Computed values

Crystal  System  Method  Remark  Thermodynamic threshold energy at 0 K [eV]
gas-phase dissociative electron attachment e⁻ + AlCl3(NMe3) → AlCl2(NMe3)⁻ + Cl  -  PBE0-D3(BJ)//ωB97X-D3(BJ)  not checked against measurements  4.09
the gas-phase dissociative electron attachment e⁻ + MoF2(OH) → MoF(OH) + F⁻  -  CCSD(T)//ωB97X-D3(BJ)  not checked against measurements  2.13
gas-phase dissociative electron attachment e⁻ + GeMe3(acac) → GeMe3 + acac⁻  acac: acetylacetonato  r2SCAN-D4//ωB97X-D3(BJ)  not checked against measurements  0.46
gas-phase ion-pair formation e⁻ + Ir(hfac)(cod) → Ir(hfac)⁻ + cod⁺ + e⁻  cod: 1,5-cyclooctadiene, hfac: hexafluoroacetylacetonato  B2GP-PLYP-D3(BJ)//ωB97X-D3(BJ)  not checked against measurements; the double hybrid and the other functionals disagree  12.56
the gas-phase dissociative ionization e⁻ + Ir(dmae)2 → Ir(dmae)⁺ + dmae + 2 e⁻  dmae: 2-dimethylaminoethoxo  r2SCAN-D4//ωB97X-D3(BJ)  not checked against measurements  11.53
gas-phase dissociative electron attachment e⁻ + In(C5Me5)Me2 → In(C5Me5)Me + CH3⁻  -  r2SCAN-D4//ωB97X-D3(BJ)  not checked against measurements  2.27
gas-phase dissociative electron attachment e⁻ + ZrCpBr3 → ZrBr3 + Cp⁻  -  B2GP-PLYP-D3(BJ)//ωB97X-D3(BJ)  not checked against measurements  2.66
the gas-phase dissociative electron attachment e⁻ + IrH(PF3)2 → Ir(PF3)2⁻ + H  -  PBE0-D3(BJ)//ωB97X-D3(BJ)  not checked against measurements  0.45
dissociative (e,2e) reaction of gas-phase HfCl₃(NH₃) leading to neutral HfCl₂(NH₃) and the Cl⁺ ion  -  ωB97M-V//ωB97X-D3(BJ)  not checked against measurements; spin-contaminated  18.30
gas-phase dissociative ionization e⁻ + Se(OEt)2 → Se(OEt) + OEt⁺ (rearranged) + 2 e⁻  -  PBE0-D3(BJ)//ωB97X-D3(BJ)  not checked against measurements  8.65
gas-phase dissociative ionization e⁻ + SiH3(OSiMe3) → SiH3⁺ + OSiMe3 + 2 e⁻  -  B2GP-PLYP-D3(BJ)//ωB97X-D3(BJ)  not checked against measurements  13.56
gas-phase dissociative ionization e⁻ + GeCl3(acac) → GeCl2(acac) + Cl⁺ + 2 e⁻  acac: acetylacetonato  ωB97M-V//ωB97X-D3(BJ)  not checked against measurements  16.42
reaction TeO(g) + e⁻ → Te⁺(g) + O⁻(g) + e⁻  -  CCSD(T)//ωB97X-D3(BJ)  not checked against measurements  11.14
gas-phase EI fragmentation GeClBr + e⁻ → [GeCl]⁺ + Br + 2e⁻  -  CCSD(T)//ωB97X-D3(BJ)  not checked against measurements  10.78
the gas-phase dissociative electron attachment e⁻ + MoBr(CO) → Mo(CO) + Br⁻  -  PBE0-D3(BJ)//ωB97X-D3(BJ)  not checked against measurements  0.91
gas-phase dissociative electron attachment e⁻ + tBuNH2 → tBu + NH2⁻  parent molecule: tert-butylamine  B2GP-PLYP-D3(BJ)//ωB97X-D3(BJ)  not checked against measurements  2.85